crystal, symmetry, case, functional, remark, result
α-cristobalite SiO2(101) surface with 4.9 single silanol groups per nm², -, "band of the O-H stretch of OH bonded to Si and Sn (one mode per cell) at the reacting site before the step Sn-O-H* + HfCl4 → Sn-O-HfCl3* + HCl (earlier: SnCl4 binds at O-H and loses Cl as HCl, then H2O replaces the grafted group's Cl with OH, releasing HCl (three times)), cell area 1.6 nm²", PBEsol, such values missed their lab check in r2SCAN+rVV10, harmonic wavenumber 3575 cm-1
adsorbate-free Co(0001), -, "C atom (bonded to 2 H and C, and to 2 Co of the surface; one of 2 alike) of intact adsorbed C2H4, 1.19 nm⁻² coverage", r2SCAN ΔSCF on r2SCAN+rVV10 geometries, not checked against measurements, "core-level C 1s binding-energy shift (relative to C bonded to 2 H and C in gaseous C2H4, after adding the adsorbate-free surface's work function) -1.78 eV; initial-state part of the C 1s shift (relative to C bonded to 2 H and C in gaseous C2H4, after adding the adsorbate-free surface's work function) 1.99 eV; final-state (screening) part of the C 1s shift (relative to C bonded to 2 H and C in gaseous C2H4, after adding the adsorbate-free surface's work function) -3.77 eV"
GeO2 in the amorphous state, -, "one Ar atom, most stable location in one simulation box, center-to-nearest-atom distance in undisturbed glass: 2.87 Å, shortest contact: Ar···O 2.99 Å", PBE0-D3(BJ) on r2SCAN+rVV10 geometries, not checked against measurements; a learned potential made the glass, "solution energy (from the free gas, negative if bound) -0.14 eV"
H substituting for one Cu atom in the first layer of the Cu(100) surface, -, "H at the vacancy edge, cost of creating the vacancy included", rev-vdW-DF2, this method missed its lab check on pure metals, "substitution energy (H taken from gaseous ½ H2, Cu returned to solid Cu) 0.32 eV; segregation energy (from the like site 5.4 Å deep, negative if this site is favored) -0.96 eV"
gas-phase insertion NbH3Cp2 + SiCl2 → NbH2(SiHCl2)Cp2, -, -, ωB97X-D3(BJ), -, "activation entropy at 298 K and 1 bar (from separated reactants, singlet path) -172.2 J/(mol K); zero-point contribution to the activation enthalpy (from separated reactants, singlet path) 8.4 kJ/mol"
Nb substituting for Ti in amorphous Ti42Si8N50, -, avg. over sites, r2SCAN, not checked against measurements; a learned potential made the glass; other atoms move most in some hops; sites were chosen for an easy hop of the host's atom, activation energy of the vacancy hop relative to Ti's own (barrier difference less binding) 0.27 eV
gaseous CBrI2, -, name: bromodiiodomethyl radical, binary-encounter-Bethe (BEB) theory on G0W0 levels//ωB97X-D3(BJ), not checked against measurements, electron energy at the peak of the ionization cross section 57 eV
Al8SbAs7, F-43m, "Ge on Al's site, an ordered alloy, on the 16e site with 3 As + 1 Sb neighbours at a mean 2.49 Å, in the growth that favours it most, with chemical potentials relative to the elements of 0 eV for Ge and -0.54 eV for Al", r2SCAN with HSE06 band edges, not checked against measurements, formation energy with Fermi level at valence band top (charge +1) -0.18 eV; formation energy with Fermi level at valence band top (charge -1) 3.35 eV; formation energy with Fermi level in mid gap 0.65 eV
amorphous InGaZnO4 with 6.9 OH per nm², -, "band of the antisymmetric Si-O stretch of O bonded to Ga and Si (one mode per cell) at the reacting site after the step O-H* + O-Si(SiCl3)Cl2* → (O)2Si(SiCl3)Cl* + HCl (earlier: Si2Cl6 binds at O-H and loses Cl as HCl; SiCl3 = trichlorosilyl), 1.2 nm² cell", rev-vdW-DF2, "such values missed their lab check in r2SCAN+rVV10; one small patch, and a learned potential made the glass; the product may have lower forms", harmonic wavenumber 972 cm-1
4H-SiC, -, "nitrogen-sulfur pair (N_C–S_C), lowest-energy configuration for each charge state", DD-r2SCAN, not checked against measurements, "relaxation volume (charge 0) 9.7 Å³; slope of the formation energy with tensile biaxial strain in the (001) plane (charge 0) -316 meV/%; slope of the formation energy with tensile strain under uniaxial stress along [100] (charge 0, minimum over orientations) -151 meV/%; slope of the formation energy with tensile strain under uniaxial stress along [100] (charge 0, maximum over orientations) -77 meV/%"
bare Ir(111) substrate, -, "ordered monolayer of the amine C8H19N (R-NH2 → RNH2*, R = octyl), areal density 3.93 nm⁻², 1-molecule supercell", BEEF-vdW on rev-vdW-DF2 geometries, not checked against measurements, work function of the uncoated surface 5.72 eV
"the aqueous cleavage of the Ge-Si bond of GeH2-Si on an edge of a ten-atom cage cut from silicon and capped with H, as on a (100) face, with Si elsewhere (a cluster model of SiGe) by OH⁻", -, "3 further explicit waters, etchant at 1 mol/L, direct path with no adduct", ωB97M-V/C-PCM//B3LYP-D4, this method missed its lab check; ωB97M-V's barriers for Ge and SiGe are far above those from measured etch rates, "Gibbs energy barrier at 25 °C (largest rise from the reactants or any minimum reached first) 111.0 kJ/mol; log10 of the Eyring rate per bond in s⁻¹ (25 °C, 1 mol/L of etchant) -6.7"
reaction of Ta(CH3O)3(OH)2 with H2O to form Ta(CH3O)2(OH)3 and CH3OH in the gas phase, -, -, PBE0-D3(BJ)//ωB97X-D3(BJ), the same calculation in ωB97M-V missed its lab check on activation energies; the saddle lies below the separated products, "activation enthalpy at 298 K (from separated reactants, singlet path) -15.0 kJ/mol"
otherwise H-terminated diamond(001)-(2×1) surface, -, "reaction BH2* → BH* + H* (decomposition of an adsorbed fragment; the group's H moves to a surface C atom that is bonded to its site) at the two atoms of one dimer (C-BH2 and bare C), 1.01 nm² surface cell", r2SCAN+rVV10, the surface rearranged as it relaxed, H-C distance at the transition state (a bond that the reaction forms) 1.52 Å; B-H distance at the transition state (a bond that the reaction breaks) 1.28 Å; lower bound on the transition state's imaginary frequency 1111 cm-1
rutile SnO2, -, "niobium-vacancy pair (Nb_Sn–V_Sn), charge -2, spin 1/2, about C1 symmetry, nucleus: O with 3 Sn at 2.07 to 2.08 Å, 2.62 Å from the atom with the most spin", PBEsol on HSE06 geometries, -, isotropic ¹⁷O hyperfine coupling a -8.69 MHz; axial ¹⁷O hyperfine coupling b (A∥ = a + 2b) -18.2 MHz; quadrupole coupling eQVzz/h of ¹⁷O 4.83 MHz; net spin on the atom (in its Voronoi cell) 0.112 electrons
[Hf(C6H4O2)2(OH)(H2O)2]⁻(aq), -, "pentagonal bipyramidal, singlet, ligand bound by 4 phenolic O; ligand, in any protonation state: catecholate", ωB97M-V/SMD//B3LYP-D4 with 12 explicit outer waters, -, total intrinsic atomic orbital charge on the outer waters -0.25 e
amorphous In-Ga-Zn oxide (In:Ga:Zn = 5:1:6), -, "O atom (neighbours Zn at 1.91 Å (which has 3 O), Ga at 2.00 Å (5 O), In at 2.20 Å (7 O), In at 2.55 Å (5 O); 2.71 Å from the defect) at an O vacancy with one H 2.5 Å away (charge -1; as H on metal; the missing O was bonded to 3 In; the metals nearest to the vacant site are In at 1.9 Å, In at 2.2 Å, In at 2.4 Å, In at 2.5 Å and Ga at 3.6 Å)", r2SCAN ΔSCF, "not checked against measurements; a learned potential made the glass; it may ionize in a larger cell; metals trap two of the electrons, and in HSE06 such forms are almost never as stable as charge +1; includes a lasting rearrangement of the glass; without the cell's charged background, about 0.2 eV higher per unit of positive charge", core-level O 1s binding-energy shift (relative to its element's mean in the defect-free film) 0.07 eV
"Hf0.5Zr0.5O2 + 6.25 at.% Y + 3.12 at.% W (cation basis), orthorhombic Pbca, antipolar", -, "no applied stress, one SQS realization with cell contents Zr15Hf14Y2WO64", r2SCAN+rVV10, -, volume per cation site 33.50 Å³
MoO2Cl2* dissociation to MoOCl2* + O* on C2H5/Mo(110) with 3.6 C2H5 species/nm², -, surface cell area 1.12 nm², r2SCAN+rVV10//rev-vdW-DF2, "the same calculation in rev-vdW-DF2 missed its lab check on clean surfaces' barriers; the layer rearranges into a higher form than its reference, and a lower one may exist", "energy of the transition state relative to the gas-phase reactant -5.09 eV; energy of the transition state less that on the clean surface, both relative to the gas 0.12 eV"
"fluorinated monoclinic HfO2(-111), with 18.3 F per nm²", -, "one impact of a neutral 25 eV Cl atom, incident along the normal, aimed at a point 0.1 Å from the highest Hf atom, on a line that passes 0.54 Å from F 1.8 Å above the top and 0.10 Å from Hf at the top, slab at 0 K, at the moment of the greatest force on the projectile", RPBE on r2SCAN geometries, "not checked against measurements; one trajectory, not a mean", potential energy (relative to the slab at rest and the projectile far away) 9.83 eV
(0001) face of beta-Si3N4 bearing 6.0 fluorine atoms and 6.0 NH groups per square nanometer, -, "etch step (*N)2(*NH)SiF + HF(g) → (*N)(*NH)SiF2 + *NH (HF breaking the Si-N back bond (to *N)), 1.50 nm² surface cell", RPBE//r2SCAN+rVV10, not checked against measurements, adsorption energy before reaction (negative if bound) 0.02 eV
hydrogen-terminated germanium (111) with one hydrogen atom on every surface atom, -, "gain peak (mostly the Ge-H stretch of GeH bonded to three Ge; the higher in wavenumber of 2 such) in the infrared difference spectrum (after less before, reacting groups only, field normal to the surface, 20 cm-1 line width) of the step Ge-H* + SiMe3(NMe2) → Ge-SiMe3* + HNMe2, cell area 1.2 nm²", r2SCAN+rVV10, not checked against measurements; the product may have lower forms, "infrared intensity gained (per cell, as that of one line of the same height) 36 km/mol"
"hydroxylated α-Al2O3(0001), with 15.3 bridging OH per nm²", -, "N atom (in a molecule with no bond to the surface; bonded to 2 H and C; accepting an H bond from O) of intact adsorbed (3-aminopropyl)triethoxysilane, coverage 0.73 per nm²", PBEsol ΔSCF on r2SCAN+rVV10 geometries, not checked against measurements, core-level N 1s binding-energy shift (relative to N bonded to 2 H and C in gaseous APTES) -0.75 eV
abstraction reaction Sn(CH3)4 + NH2 → Sn(CH2)(CH3)3 + NH3 in the gas phase, -, -, transition-state theory with Eckart tunneling on ωB97M-V//ωB97X-D3(BJ), -, "log10 of the rate constant in cm³ molecule⁻¹ s⁻¹ (100 °C, high-pressure limit) -16.6; log10 of the rate constant in cm³ molecule⁻¹ s⁻¹ (200 °C, high-pressure limit) -15.9; log10 of the rate constant in cm³ molecule⁻¹ s⁻¹ (300 °C, high-pressure limit) -15.3; log10 of the rate constant in cm³ molecule⁻¹ s⁻¹ (400 °C, high-pressure limit) -14.9"
"Al(CH3)2Br adsorbed on the ZrAl3(110) surface, D0₂₃ structure, Al-terminated", -, -, detailed balance with unit sticking on r2SCAN+rVV10//rev-vdW-DF2, "the same calculation in rev-vdW-DF2 missed its lab check on binding energies; some starts fell apart, so it may be short-lived", log10 of the desorption rate constant in s⁻¹ (200 °C) 0.7; log10 of the desorption rate constant in s⁻¹ (300 °C) 3.6; log10 of the desorption rate constant in s⁻¹ (400 °C) 5.7
amorphous In-Zn oxide (In:Zn = 1:1), -, "O atom (bonded to 3 In; 3.11 Å from the defect) at an O vacancy holding two H (charge 0; as two H on metals; the missing O was bonded to 3 In and 1 Zn; nearest metals Zn at 1.9 Å, In at 2.1 Å, In at 2.2 Å, In at 2.8 Å and In at 3.0 Å)", LAK on r2SCAN geometries, such values missed their lab check; a learned potential made the glass, quadrupole coupling C_Q of ¹⁷O 5.16 MHz
a-InGaZnO (In:Ga:Zn = 2:1:1), -, "In atom (with a share of the trapped electrons; neighbours O at 2.11, 2.13, 2.26, 2.42 and 2.47 Å; nearest metal In at 2.79 Å; 2.28 Å from the defect) at an O vacancy holding one H (charge -1; as H on metal; the missing O was bonded to 3 In and 1 Zn; nearest metals In at 1.8 Å, In at 2.1 Å, Zn at 2.2 Å, In at 2.3 Å and Ga at 3.2 Å)", LAK on r2SCAN geometries, "such values missed their lab check, which had only other elements; a learned potential made the glass; it may ionize in a larger cell; metals trap two of the electrons, and in HSE06 such forms are almost never as stable as charge +1", quadrupole coupling C_Q of ¹¹⁵In -351 MHz; field-gradient asymmetry η 0.78
gas-phase dissociation Pd(OH)(dmap)⁻ → Pd(dmap) + OH⁻, -, dmap: 1-dimethylamino-2-propoxo, ωB97M-V//ωB97X-D3(BJ), not checked against measurements, dissociation energy at 0 K 2.70 eV
hexagonal La2O3, -, "yttrium-zirconium pair (Y_La–Zr_La), charge 0, spin 1/2, about Cs symmetry, nucleus: Zr with 5 O at 2.06 to 2.13 Å, part of the defect and with the most spin", HSE06, this charge is never the stable one, net spin on the atom (in its Voronoi cell) 0.177 electrons; net s spin on the atom (in its PAW sphere) 0.011 electrons; net p spin on the atom (in its PAW sphere) 0.003 electrons; net d spin on the atom (in its PAW sphere) 0.083 electrons; net f spin on the atom (in its PAW sphere) 0.001 electrons
"free-standing ZrO2(111) (cubic P-43m parent phase, thickness of 5 cation layers)", -, "in-plane lattice strained -4.5% biaxially, without adsorbates, symmetry held", r2SCAN+rVV10, not checked against measurements; keeps its phase only while its symmetry is held; the k-mesh can miss a band edge, "electron affinity (from the bulk band edge, polarization's positive face) 3.30 eV; electron affinity (from the bulk band edge, polarization's negative face) 2.93 eV"
adsorbate-free Ru(0001), -, "band of the in-plane vibration of H bonded to three Ru (the lower in wavenumber of 2 such; one mode per cell) at the reacting site after the step NMe2* → MeN=CH2* + H* (earlier: NMe2 is adsorbed alone), cell area 1.0 nm²", rev-vdW-DF2, such values missed their lab check in r2SCAN+rVV10; the product may have lower forms, harmonic wavenumber 782 cm-1
added Co atom in a-GeO2, -, averaged over the lowest-energy site in each cell, DD-PBE0 on r2SCAN geometries, not checked against measurements; a learned potential made the glass, transition level above valence band (+2/0) 4.68 eV